{"compound": "thermal atomic layer deposition of Mo on Mo(110) from MoOF₄ and SiH₄, with MoOF₄ dosed first", "system": "doses: 10 Pa for 2 s then 100 Pa for 10 s, with 5 s purges", "method": "a mean-field microkinetic model on optB88-vdW//rev-vdW-DF2 (worse than guessing on published processes)", "remark": "this model missed its lab check; some by-products' volatility is assumed; self-limited growth", "net Mo growth per cycle (100 °C) [atoms/nm²]": 4.0, "net Mo growth per cycle (200 °C) [atoms/nm²]": 6.3, "net Mo growth per cycle (300 °C) [atoms/nm²]": 8.2, "net Mo growth per cycle (400 °C) [atoms/nm²]": 9.9}
{"compound": "gas-phase dissociative ionization e⁻ + MoO2Cl(OEt) → MoOCl(OEt)⁺ + O + 2 e⁻", "method": "B2GP-PLYP-D3(BJ)//ωB97X-D3(BJ)", "remark": "not checked against measurements", "thermochemical threshold energy at 0 K [eV]": 14.47}
{"compound": "OH-terminated amorphous SiO₂ (4.1 OH nm⁻²)", "system": "reaction O-H* + RuO4 → O-RuO3(OH)* at a full inhibitor layer of butyl(dimethylamino)dimethylsilane (bound by SiMe2(nBu)(NMe2) + H* → SiC6H15* + C2H7N; 2.1 per nm²), in-plane cell area 1.45 nm², pressure of the gas 10 Pa", "method": "transition-state theory on r2SCAN+rVV10", "remark": "not checked against measurements; one patch of a glass that a learned potential made; the product can fall back, so it assumes a further step that takes 1 s; the slab has a lower form; with estimated vibrations", "log10 of the net rate per site in s⁻¹, ignoring competing reactions (150 °C)": -22.1, "log10 of the net rate per site in s⁻¹, ignoring competing reactions (250 °C)": -20.2, "log10 of the net rate per site in s⁻¹, ignoring competing reactions (350 °C)": -18.9}
{"compound": "Si substituting for Co at the Σ9 (221)[1-10] symmetric tilt grain boundary in fluorite CoSi2", "system": "0.79 solute atoms per nm²", "method": "r²SCAN", "remark": "not checked against measurements", "segregation energy from the same sort of site in bulk CoSi2 (negative if bound) (most stable site) [eV]": -0.22}
{"compound": "S-decorated O vacancy near the interface of amorphous HfO₂ on amorphous In₃GaZn₂O₈", "system": "0.1 angstroms inside the HfO₂ (amorphous) from interface 1", "method": "HSE06", "remark": "one site in one model; this method missed its lab check", "isotropic O-17 hyperfine coupling of the atom with the most spin (charge state +1) [MHz]": -76.5}
{"compound": "diamond cubic Si", "system": "C-Sb pair (Cᵢ–Sb_Si), charge +2, spin 1/2, about Cs symmetry, nucleus: Si with 1 C at 1.82 Å, 2 Si at 2.33 Å and 1 Sb at 2.68 Å, 1.82 Å from the atom with the most spin", "method": "HSE06", "remark": "the isotropic part lacks core polarization", "isotropic ²⁹Si hyperfine coupling a [MHz]": 38.5, "axial ²⁹Si hyperfine coupling b (A∥ = a + 2b) [MHz]": -0.45}
{"compound": "unsupported (111) nanosheet comprising 2 cationic layers of orthorhombic Pca21-HfO₂", "system": "polar c axis, 1×2 supercell, 1 O²⁻ added to the positive surface and as many removed from the negative surface per 90 Å² cell, surfaces labeled by the as-cut polarization", "method": "one-shot HSE06 on r2SCAN+rVV10 orbitals and geometries", "remark": "not checked against measurements", "energy of the crystal that it was cut from relative to the bulk monoclinic (P21/c) phase [meV per cation]": 71.9}
{"compound": "monolayer of MoS2", "system": "one impact of a neutral 25 eV He atom, incident along the normal, on a line that passes 1.44 Å from S at the top and 1.89 Å from S at the top, slab at 0 K, at the moment of the greatest force on the projectile", "method": "RPBE on r2SCAN geometries", "remark": "not checked against measurements; one trajectory, not a mean", "potential energy (relative to the slab at rest and the projectile far away) [eV]": 5.15}
{"compound": "porous low-k organosilicate glass (SiCOH) with two methyl groups per three Si atoms (simulated as Si₂₇C₁₈O₄₅H₅₄)", "system": "one triplet O2 molecule, most stable site in a single supercell, center 2.89 Å from the nearest unperturbed host atom, shortest guest–host distance d(O–H) = 2.77 Å", "method": "PBE0-D3(BJ) on r2SCAN+rVV10 geometries", "remark": "not checked against measurements; the glass is a bond-switching model; the search can miss sites where the gas takes an electron or reacts", "solution energy (from the free gas, negative if bound) [eV]": -0.17}
{"compound": "one Rh ad-atom on Rh(111) covered by 1.0 ML of pseudomorphic Cu", "method": "transition-state theory on RPBE with PBEsol's prefactor", "remark": "not checked against measurements; the added element's arrangement is assumed; the prefactor is assumed, and may be tenfold off", "rate per path of exchange with a surface atom (25 °C) [s⁻¹]": 1e+06, "rate per path of exchange with a surface atom (100 °C) [s⁻¹]": 2e+07, "rate per path of exchange with a surface atom (250 °C) [s⁻¹]": 6.2e+08, "rate per path of exchange with a surface atom (400 °C) [s⁻¹]": 4.1e+09}
{"compound": "N(CH₃)₃-covered Ir(111)", "system": "surface cell area 1.03 nm²", "method": "r2SCAN+rVV10//rev-vdW-DF2", "mean adsorption energy per adsorbate (negative if bound) (1.0 per nm²) [eV]": -1.71, "mean adsorption energy per adsorbate (negative if bound) (1.9 per nm²) [eV]": -1.46, "mean adsorption energy per adsorbate (negative if bound) (2.9 per nm²) [eV]": -1.23, "mean adsorption energy per adsorbate (negative if bound) (3.9 per nm²) [eV]": -1.04}
{"compound": "reaction TiCp2* + H* → Ti(Cp)* + CpH* on N/Ti-terminated TiN(100)", "method": "harmonic transition-state theory on r2SCAN+rVV10//rev-vdW-DF2", "remark": "the same calculation in rev-vdW-DF2 missed its lab check on barriers; the saddle is only one stage's, and another may be higher; DFT didn't follow the whole path", "log10 of the forward rate constant in s⁻¹ (200 °C, per site at unit coverages)": 0.8, "log10 of the forward rate constant in s⁻¹ (300 °C, per site at unit coverages)": 2.9, "log10 of the forward rate constant in s⁻¹ (400 °C, per site at unit coverages)": 4.4, "log10 of the backward rate constant in s⁻¹ (300 °C, per site at unit coverages)": 8.5}
{"compound": "gas-phase dissociation SnMe3Cl → SnMe3 + Cl", "method": "B2GP-PLYP-D3(BJ)//ωB97X-D3(BJ)", "remark": "not checked against measurements", "bond dissociation energy at 0 K [eV]": 4.24}
{"compound": "hexagonal GaN", "system": "Pt dopant on a Ga site (PtGa), spin state with total moment 3 μB for defect charge 0 and 2 μB for defect charge -1", "method": "r²SCAN", "mass-weighted displacement ΔQ between the charge states (0/-1) [amu^½ Å]": 4.43, "largest displacement of an atom between the charge states (0/-1) [Å]": 0.29}
{"compound": "the gas-phase reaction ScCl2(NHMe) → ScCl2 + NHMe", "method": "ωB97M-V//PBE0-D3(BJ)", "remark": "not checked against measurements", "bond dissociation enthalpy at 298 K [kJ/mol]": 387.7, "Gibbs energy of reaction at 298 K and 1 bar [kJ/mol]": 339, "Gibbs energy of reaction at 500 K and 1 bar [kJ/mol]": 304, "Gibbs energy of reaction at 700 K and 1 bar [kJ/mol]": 270}
{"compound": "hexagonal CaZn₅", "space_group": "P6/mmm", "method": "TASK", "remark": "not checked against measurements", "Fermi surface area summed over both spins [Å⁻²]": 25.0, "mean Fermi velocity [×10⁵ m/s]": 10.5, "density of states at the Fermi level [states/(eV atom)]": 0.279}